Computed values

C₁₂H₉BrN₂ in P1̄, triclinic was studied in r2SCAN+rVV10, where its average Bader volume of C equals 10.1 Å^3, its average Bader volume of H equals 6.0 Å^3, its average Bader volume of N equals 14.1 Å^3 and its average Bader volume of Br equals 42.4 Å^3.
Within r2SCAN+rVV10, C₁₆H₁₃NO₃ in P2₁, monoclinic is found to have an average Bader volume of C of 9.7 Å^3, an average Bader volume of H of 5.8 Å^3, an average Bader volume of O of 16.8 Å^3 and an average Bader volume of N of 13.3 Å^3.
Within r²SCAN, La₁₂Ni₆P in Im3̄, cubic is found to have an average Bader volume of La of 28.3 Å^3, an average Bader volume of Ni of 22.4 Å^3 and an average Bader volume of P of 39.5 Å^3.
iron(II) bromide in C2/m, monoclinic was studied in r2SCAN+U+rVV10, where its average Bader volume of Fe equals 11.7 Å^3 and its average Bader volume of Br equals 32.4 Å^3.
GeVS2 in P63/mmc was studied in r²SCAN, where its average Bader volume of Ge equals 21.8 Å^3, its average Bader volume of V equals 8.9 Å^3 and its average Bader volume of S equals 19.7 Å^3.
Within r²SCAN, Mg₃NiIn₃Ge₂ in P6̄2m, hexagonal is found to have an average Bader volume of Mg of 7.0 Å^3, an average Bader volume of Ni of 20.7 Å^3, an average Bader volume of In of 23.6 Å^3 and an average Bader volume of Ge of 32.5 Å^3.
Sc₈C₃OS₄ in R3̄m, rhombohedral was studied in r²SCAN, where its average Bader volume of Sc equals 9.8 Å^3, its average Bader volume of C equals 17.9 Å^3, its average Bader volume of O equals 14.5 Å^3 and its average Bader volume of S equals 23.0 Å^3.
Within r²SCAN, Eu₅Rh₂ in C2/c, monoclinic is found to have an average Bader volume of Eu of 26.7 Å^3 and an average Bader volume of Rh of 36.3 Å^3.
CaCu₆As₄ in I4/mmm, tetragonal was studied in r²SCAN, where its average Bader volume of Ca equals 13.6 Å^3, its average Bader volume of Cu equals 13.5 Å^3 and its average Bader volume of As equals 21.0 Å^3.
La₃Rh₃Ga₈ in Immm, orthorhombic was studied in r²SCAN, where its average Bader volume of La equals 21.4 Å^3, its average Bader volume of Rh equals 19.9 Å^3 and its average Bader volume of Ga equals 18.2 Å^3.
Within r2SCAN+U, Li4PdPuO6 in C2 is found to have an average Bader volume of Li of 3.1 Å^3, an average Bader volume of Pd of 11.0 Å^3, an average Bader volume of Pu of 15.5 Å^3 and an average Bader volume of O of 14.0 Å^3.
Within r²SCAN, Ba₈CuGa₂ in C2/m, monoclinic is found to have an average Bader volume of Ba of 40.2 Å^3, an average Bader volume of Cu of 50.9 Å^3 and an average Bader volume of Ga of 52.7 Å^3.
Within r²SCAN, Ba₂CaF₆ in Immm, orthorhombic is found to have an average Bader volume of Ba of 23.7 Å^3, an average Bader volume of Ca of 12.2 Å^3 and an average Bader volume of F of 15.9 Å^3.
Within r²SCAN, Sc₅TiAs₆ in C2/m, monoclinic is found to have an average Bader volume of Sc of 11.0 Å^3, an average Bader volume of Ti of 10.8 Å^3 and an average Bader volume of As of 28.8 Å^3.
Sr2PtGa3Al4 in P-4m2 was studied in r²SCAN, where its average Bader volume of Sr equals 18.8 Å^3, its average Bader volume of Pt equals 32.1 Å^3, its average Bader volume of Ga equals 28.5 Å^3 and its average Bader volume of Al equals 12.7 Å^3.
Ba₂SnSbS₅ in Cmc2₁, orthorhombic was studied in r2SCAN+rVV10, where its average Bader volume of Ba equals 26.4 Å^3, its average Bader volume of Sn equals 19.7 Å^3, its average Bader volume of Sb equals 22.5 Å^3 and its average Bader volume of S equals 29.9 Å^3.